Computed values

At the rev-vdW-DF2 level, P substituting for Se (site 1 of 4) in WMoSe2Te2 in P3m1 (1 in 12) shows an a of 3.418 Å, a c lattice constant of 26.89 Å, an average nearest-neighbor distance at the 3-coordinate dopant site of 2.414 Å and an atomic volume change ΔΩ/Ω0 of -0.787 %. According to PBEsol, Al4NiZn in I422 has an a of 6.048 Å, a c lattice constant of 4.786 Å, a ρ of 4.401 g cm⁻³, a mean nearest-neighbor separation of 2.514 Å and an average distance between Ni and its 10 nearest neighbours of 2.538 Å. According to r2SCAN, In substituting for Sn (site 1 of 6) in AuCuSn2 in P3m1 (5.56% In) has an a of 4.245 Å, a c lattice constant of 15.91 Å, an average nearest-neighbor distance at the 6-coordinate dopant site of 2.759 Å and an atomic volume change ΔΩ/Ω0 of -0.261 %. According to r2SCAN, Bi replacing Si (BiSi) (site 4 of 4) in IrSi4Ti3 in Pm (dopant: Bi, 25%) has an a of 4.986 Å, a b-axis lattice constant of 3.746 Å, a c lattice constant of 7.174 Å, an average nearest-neighbor distance at the 9-coordinate dopant site of 2.930 Å and an atomic volume change ΔΩ/Ω0 of 15.36 %.